transition-state theory on RPBE//r²SCAN+rVV10 run on α-cristobalite SiO2(101) with 4.9 F per nm², etch step (*O)SiF3 + CH3F(g) → *OCH3 + SiF4(g) (CH3F breaking the last Si-O back bond; once the site has reacted with 2 HF), 1.63 nm² cell (remark: r2SCAN+rVV10 missed its lab check on barriers) finished: log10 of the rate of crossing the barrier in s⁻¹ (from the gas at 1 Torr, per free site, 25 °C) = -54.8, log10 of the rate of crossing the barrier in s⁻¹ (from the gas at 1 Torr, per free site, 250 °C) = -30.7, log10 of the rate of crossing the barrier in s⁻¹ (from the gas at 1 Torr, per free site, 600 °C) = -17.7
transition-state theory on RPBE//r²SCAN+rVV10 run on (2×1)-reconstructed Si(100) carrying one Br on every dimer atom, etch step (*Si)2SiBr2 + HBr(g) → (*Si)SiBr3 + *SiH (HBr breaking the Si-Si back bond; once the site has reacted with 1 HBr), surface area of 1.18 nm² per cell (remark: r2SCAN+rVV10 missed its lab check on barriers; a lower path may exist; includes the strain of a crowded layer) finished: log10 of the rate of crossing the barrier in s⁻¹ (from the gas at 1 Torr, per free site, 25 °C) = -40.2, log10 of the rate of crossing the barrier in s⁻¹ (from the gas at 1 Torr, per free site, 250 °C) = -22.0, log10 of the rate of crossing the barrier in s⁻¹ (from the gas at 1 Torr, per free site, 600 °C) = -12.2